Computed values

YPdGa2 (Cmcm, no. 63), tin incorporated on the gallium sublattice (Sn_Ga), 1 in 16
functional: r²SCAN
ΔE_sub: 0.23 eV

Pd6Ge2S(10-10) (P-62m, no. 189), 6.0 Å film
functional: r2SCAN+SOC
DOS within ~0.2 eV of E_F: 0.411 states/eV per atom